First-principles data

With DD-RSH-CAM, we obtain for a vacant Se site in BiAg₂SbSe₄ (Imma, #74) (Wyck. 8h, x/a = 0, y/b = 0.0, z/c = 0.25) a (0/2+) thermodynamic transition level above the valence band edge of 0.30 eV and a (0/2+) thermodynamic transition level below the conduction band edge of 0.32 eV.
Calculations on the Zn₃Sr₄F₁₄(101̄0) surface (P6̄2m, #189) (F termination above SrF, from the bulk band edges) with DFT-HSE06 yield an E_vac − E_CBM of 2.04 eV.
Calculations on W on Hf's site next to interstitial H in monoclinic HfO2 (P21/c) with DFT-r2SCAN (remark: some electrons of W_Hf–H_i(-2) may be the host's own) yield an association energy (> 0 is attractive) for W_Hf′ + Hᵢ′ ⇌ (W_Hf-Hᵢ)′′ of 0.12 eV.
Calculations on the (001) surface of LaY3O6 (C2) (ending in LaO2 over YO, from the bulk band edges) with DFT-HSE06 yield a VBM depth below vacuum of 5.57 eV.
Calculations on an Al substitutional on Sn in SnTi₂O₆ (P3̄1m, #162) with r2SCAN with HSE06 band edges yield a number of singly occupied orbitals in the +2 charge state of 1, a number of singly occupied orbitals in the +1 charge state of 0.00 and a number of singly occupied orbitals in the -1 charge state of 0.00.
With DFT-HSE06, we obtain for the F-F pair (Fᵢ–Fᵢ) in c-In₂O₃ (remark: F_i–F_i(+1) can rearrange into a lower defect; F_i–F_i can rearrange into a lower defect; shallow levels aren't counted) an upper limit of the stable charge-state range of 1 e.
With DFT-r2SCAN, we obtain for a neutral vacant Sb site in AlNb₅Sb₂ (I4/mcm, #140) (in the antimony-rich limit) (remark: ends as Nb on Sb's site beside a vacancy of Nb) a defect formation energy (no ionic relaxation) of 4.03 eV and a total moment difference (final − initial) of 0.0 Bohr magnetons.
Calculations on the SnMg₂GeP₄(101) surface (I4̄, #82) (a half layer of P termination above Mg, P and Sn, from the bulk band edges) with DFT-HSE06 yield an E_vac − E_CBM of 2.94 eV.
Calculations on the HgCs₃Cl₅(010) surface (Pnma, #62) (Cs termination above Cl, from the bulk band edges) with DFT-HSE06 yield a VBM depth below vacuum of 5.79 eV.
Calculations on antisite B on the S sublattice in SrB₂S₄ (P2₁/c, #14) (crystallographic site 4e at (0.47, 0.2, 0.06), synthesis conditions most favoring the defect) with r2SCAN with HSE06 band edges (remark: further charges may be stable) yield a formation energy in the +3 charge state with the Fermi level at the valence band maximum of 0.80 eV, a formation energy in the +2 charge state with the Fermi level at the valence band maximum of 0.92 eV, a formation energy in the +1 charge state with the Fermi level at the valence band maximum of 1.31 eV, a formation energy in the 0 charge state with the Fermi level at the valence band maximum of 3.67 eV, a formation energy in the -1 charge state with the Fermi level at the valence band maximum of 5.80 eV and a formation energy in the -2 charge state with the Fermi level at the valence band maximum of 8.61 eV.
With r2SCAN+rVV10, we obtain for the CsCl-type PbTe(221) surface (a half layer of Pb termination above Te) an average surface stress (fxx + fyy)/2 (positive in tension) of -0.2 N/m.
With r2SCAN with HSE06 band edges, we obtain for K on Ba's site in BaSi2O5 (Pnma) (in the growth that favours it most) (remark: further charges may be stable) a formation energy for EF in the middle of the band gap of 0.10 eV.